Calculated properties

We ran HSE06 on Ba2HgAs2 in Cmc21, orthorhombic and found that its calculated band gap Eg is 0.6 eV.